Crystal  Space group  Case  Functional  Result
CdZnSSe  P-4m2  -  r2SCAN  lowest zone-centre optic mode frequency (negative when imaginary) 42.74 cm^-1; orientationally averaged electronic relative permittivity ε_r,∞ 6.010; orientationally averaged refractive index in the long-wavelength limit 2.452
Gd2Si2O7  C2/m  at 10 GPa  r2SCAN  magnetization M 1.3 μB/atom
Hf4PbGe  I422  -  MACE-MPA-0 (machine-learned potential)  incompressibility 119 GPa
kotulskite (PdTe)  -  -0.75% uniaxial strain along [0001]  HISS  lowest zone-centre optic mode frequency (negative when imaginary) 76.40 cm^-1